DFT-PBE gives Na2Hf2O5 [P4/mmm, No. 123] a formation energy per atom of -2.72 eV per atom.
SevenNet-0 (machine-learned potential) gives Ca2PbF6 [P-3m1, No. 164] a formation energy per atom of -3.37 eV per atom.